Cl substituting for Rh at the Σ5 (310)[001] symmetric tilt grain boundary in RhAl with the CsCl structure, Rh substitutional site, 1.2 Å off the boundary plane, 1 solute/0.84 nm² by r²SCAN (remark: not checked against measurements; the solute relaxes over 1 Å off that site) → segregation energy relative to a substitutional site in bulk RhAl (negative = favorable segregation) -2.19 eV